At the PET-OMAD-S (machine-learned potential) level, AgCu4(110) surface (No. 139) (5.6-Å-thick slab) shows a surface energy per unit area of 1.6 J/m2.
At the r2SCAN level, the (100) surface of Cs2SnBr4I2 (I4/mmm) (4.0 Å film) shows a surface energy per unit area of 0.1 J/m2.
At the r2SCAN+D3(BJ)-ATM level, perovskite cadmium metastannate(100) surface (11.2-Å-thick slab) shows a surface energy per unit area of 1.5 J/m2.
At the LDA level, Mg3Pd(11-20) surface (No. 194) (6.9-Å-thick slab) (remark: doubtful: it includes the strain energy of another functional's geometry) shows a surface energy per unit area of 1.0 J/m2.
At the PBEsol level, the (100) surface of Ir3Co (Imm2) (5.4 Å film) shows a surface energy per unit area of 3.4 J/m2.
According to HSE06, V2Pd(100) surface (No. 129) (4.4-Å-thick slab) (remark: doubtful: it includes the strain energy of another functional's geometry) has a surface energy per unit area of 2.2 J/m2.
According to r2SCAN, mercury selenide(100) surface (No. 59) (8.7-Å-thick slab) (remark: doubtful: it includes the strain energy of another functional's geometry) has a surface energy per unit area of 0.2 J/m2.
According to MS1, AgInSTe(010) surface (No. 9) (13.0-Å-thick slab) (remark: doubtful: it includes the strain energy of another functional's geometry) has a surface energy per unit area of 0.3 J/m2.